First-principles data

| formula | space group | functional | remark | energy of formation [eV/atom] | lab value |
|---|---|---|---|---|---|
| BaCd4La | F-43m | DFT-PBEsol | - | -0.29 | - |
| LaYOs2Ge2Si4 | Amm2 | DFT (r2SCAN) | - | -0.61 | - |
| digallium pentatelluride (Ga2Te5) | Cmc2_1 | r2SCAN+rVV10 | - | -0.28 | - |
| ordered In0.25Ga0.75Sb | Pmm2 | DFT (LDA) | doubtful: it includes the strain energy of another functional's geometry | -0.10 | - |
| Ta2Si | I4/mcm | optB86b-vdW | doubtful: it includes the strain energy of another functional's geometry | -0.53 | formation enthalpy -127 kJ/mol (298 K) |
| Zn6S5Se | P31m | PET-OMat-S (machine-learned potential) | - | -0.80 | - |
| SrLuCuS3 | Cmcm | WC | doubtful: it includes the strain energy of another functional's geometry | -1.82 | - |
| SrCa3Au2Sb2 | P-4m2 | DFT (r2SCAN) | - | -1.03 | - |
| SrRhGe3 | I4mm | PET-OMat-S (machine-learned potential) | - | -0.58 | - |
| In2AlP2As | P3m1 | DFT-PBEsol | - | -0.29 | - |
| HgMg3S2Te2 | R3m | r2SCAN+rVV10 | - | -1.06 | - |
| K2MnCl4Br2 | I4/mmm | hybrid DFT (HSE06) | - | -1.43 | - |
| Na2ScPS4 | P2/m | DFT (LDA) | - | -1.22 | - |
| Ta3V3Se4 | Amm2 | vdW-DF-C09 | doubtful: it includes the strain energy of another functional's geometry | -0.48 | - |
| CrPt4 | I4/m | DFT-PBEsol | not the ground state | -0.13 | - |
| Ni2As | Fm-3m | RPA@r2SCAN | - | -0.16 | - |